First-principles data

PdAuIn₂ [P4/mmm] by DFT (PBEsol) -> Debye temperature Θ_D from the average sound velocity 144.7 K